formula & space group & system & expt. & functional & remark & result \\
\hline
LiScNbS4 & P2/m & - & - & SevenNet-l3i5 (machine-learned potential) & - & VRH shear modulus G 22.08 GPa; Hill-averaged Young's modulus 56.26 GPa; ν_VRH 0.274; isotropic aggregate V_P 4.626 km s⁻¹; S-wave velocity of the polycrystalline material 2.581 km s⁻¹; Debye temperature (elastic) 317.6 K \\
monoclinic MnCdS2 & C2/m & - & - & PET-OMat-S (machine-learned potential) & - & VRH shear modulus G 20.20 GPa; Hill-averaged Young's modulus 55.51 GPa; ν_VRH 0.374; isotropic aggregate V_P 4.487 km s⁻¹; S-wave velocity of the polycrystalline material 2.014 km s⁻¹; Debye temperature (elastic) 252.2 K \\
tetragonal PbLiP & P4_2/mmc & - & - & PET-MAD-S 1.6 (machine-learned potential) & - & VRH shear modulus G 6.35 GPa; Hill-averaged Young's modulus 18.06 GPa; elastic stiffness c11 70.21 GPa; elastic stiffness c12 22.54 GPa; elastic stiffness c13 27.50 GPa; elastic stiffness c33 51.70 GPa \\
monoclinic InSb3Se2Te4 & Cm & - & - & PET-MAD-S 1.6 (machine-learned potential) & - & VRH shear modulus G 13.80 GPa; Hill-averaged Young's modulus 34.85 GPa \\
monoclinic scandium aluminate & C2/m & - & ScAlO3 (perovskite, Pnma): shear modulus 140 GPa (isotropic aggregate value) & MACE-MPA-0 (machine-learned potential) & - & VRH shear modulus G 80.97 GPa; Hill-averaged Young's modulus 207.9 GPa \\
SnSi3 & R3m & on the lattice of GeSi3 & - & DFT-PBE & - & VRH shear modulus G 42.24 GPa; Hill-averaged Young's modulus 112.7 GPa; elastic stiffness c11 171.4 GPa; elastic stiffness c12 88.80 GPa; elastic stiffness c13 74.63 GPa; elastic stiffness c33 202.0 GPa \\
rhombohedral CoFe8Mn3 & R32 & - & - & PET-OMat-S (machine-learned potential) & - & VRH shear modulus G 124.8 GPa; Hill-averaged Young's modulus 302.5 GPa; elastic stiffness c11 356.2 GPa; elastic stiffness c12 101.4 GPa; elastic stiffness c13 72.71 GPa; elastic stiffness c33 371.4 GPa \\
monoclinic ordered Cd0.6Hg0.2Zn0.2Se & Cc & - & - & Stillinger-Weber (force field) & - & VRH shear modulus G 28.30 GPa; Hill-averaged Young's modulus 72.65 GPa; highest Γ-point phonon frequency of the simulation cell 299.8 cm-1; relative energy taking the Cm atomic ordering with 33% unlike-species pairs as zero -1.958 meV/atom; ν_VRH 0.283; isotropic aggregate V_P 3.886 km s⁻¹ \\
Fe7Co5Ni2 & P2/m & - & - & MACE-MPA-0 (machine-learned potential) & - & VRH shear modulus G 82.96 GPa; Hill-averaged Young's modulus 217.9 GPa \\
monoclinic Ga6AsSb5 & Cm & - & - & PET-OMAD-S (machine-learned potential) & - & VRH shear modulus G 27.85 GPa; Hill-averaged Young's modulus 70.46 GPa; ν_VRH 0.265; empirically predicted hardness H_V 4.205 GPa; isotropic aggregate V_P 3.963 km s⁻¹; S-wave velocity of the polycrystalline material 2.240 km s⁻¹ \\
monoclinic CdCaCl4 & C2/m & - & - & PBE+D3(BJ) & - & VRH shear modulus G 10.03 GPa; Hill-averaged Young's modulus 25.87 GPa \\
hexagonal Ga2Zn4O7 & P6_3/mmc & - & - & DFT-PBEsol & - & VRH shear modulus G 48.86 GPa; Hill-averaged Young's modulus 133.4 GPa; elastic stiffness c11 230.9 GPa; elastic stiffness c12 151.2 GPa; elastic stiffness c13 109.4 GPa \\
trigonal In4B2P3Sb3 & P3m1 & - & - & PET-OMAD-S (machine-learned potential) & - & VRH shear modulus G 28.02 GPa; Hill-averaged Young's modulus 73.50 GPa; elastic stiffness c11 101.5 GPa; elastic stiffness c12 43.46 GPa; elastic stiffness c13 39.83 GPa; elastic stiffness c33 141.3 GPa \\
rhombohedral V4ZrN5 & R-3m & - & - & MACE-MPA-0 (machine-learned potential) & - & VRH shear modulus G 93.98 GPa; Hill-averaged Young's modulus 249.8 GPa; elastic stiffness c11 332.4 GPa; elastic stiffness c12 169.8 GPa; elastic stiffness c13 199.0 GPa; elastic stiffness c33 414.9 GPa \\
monoclinic NiPdFe2B4 & Pm & - & - & MACE-MPA-0 (machine-learned potential) & - & VRH shear modulus G 94.14 GPa; Hill-averaged Young's modulus 248.8 GPa \\
monoclinic Mo4HfN5 & C2/m & - & - & SevenNet-l3i5 (machine-learned potential) & - & VRH shear modulus G 44.82 GPa; Hill-averaged Young's modulus 126.2 GPa \\
marcasite-type ruthenium diantimonide & - & - & - & r2SCAN+rVV10 & - & VRH shear modulus G 90.65 GPa; Hill-averaged Young's modulus 221.0 GPa; ν_VRH 0.219; isotropic aggregate V_P 5.300 km s⁻¹; S-wave velocity of the polycrystalline material 3.179 km s⁻¹ \\
rocksalt lanthanum monotelluride & Fm-3m & - & - & PET-OMAD-S (machine-learned potential) & - & VRH shear modulus G 14.88 GPa; Hill-averaged Young's modulus 41.98 GPa; elastic stiffness c11 164.5 GPa; elastic stiffness c12 35.17 GPa; elastic stiffness c44 1.74 GPa; ν_VRH 0.411 \\
anatase (titanium dioxide) & - & - & TiO2 (phase not stated): Young's modulus 283 GPa (298 K, isotropic average from single-crystal elastic constants); TiO2 (rutile, P42/mnm): shear modulus 111 GPa, Poisson's ratio 0.29 (isotropic polycrystalline average), longitudinal speed of sound 9.262 km/s (single crystal, 298 K, Hill average from single-crystal constants, ultrasonic pulse), transverse speed of sound 5.14 km/s (polycrystal) & MACE-MPA-0 (machine-learned potential) & - & VRH shear modulus G 55.65 GPa; Hill-averaged Young's modulus 151.0 GPa; total-energy difference E − E_C2/m 5.19 meV/atom; ν_VRH 0.357; isotropic aggregate V_P 8.174 km s⁻¹; S-wave velocity of the polycrystalline material 3.856 km s⁻¹ \\
orthorhombic Pd3Ag2Au & Amm2 & - & - & PET-OMat-S (machine-learned potential) & - & VRH shear modulus G 41.27 GPa; Hill-averaged Young's modulus 112.1 GPa \\
orthorhombic Hg3S2Se & Imm2 & constrained to the Cd3S2Se lattice & - & DFT-PBEsol & doubtful & VRH shear modulus G 13.49 GPa; Hill-averaged Young's modulus 37.84 GPa; ν_VRH 0.403; isotropic aggregate V_P 3.219 km s⁻¹; S-wave velocity of the polycrystalline material 1.299 km s⁻¹; Debye temperature (elastic) 148.2 K \\
HfTi3Ge2Si6 & P2 & - & - & MACE-MPA-0 (machine-learned potential) & - & VRH shear modulus G 93.94 GPa; Hill-averaged Young's modulus 232.9 GPa \\
tetragonal Mn2CoFe2 & I4mm & - & - & PET-OMat-S (machine-learned potential) & - & VRH shear modulus G 86.41 GPa; Hill-averaged Young's modulus 218.5 GPa; elastic stiffness c11 227.2 GPa; elastic stiffness c12 122.0 GPa; elastic stiffness c13 117.8 GPa; elastic stiffness c33 221.8 GPa \\
MgZnO2 & Pmc21 & - & - & DFT-PBE & - & VRH shear modulus G 44.25 GPa; Hill-averaged Young's modulus 118.3 GPa \\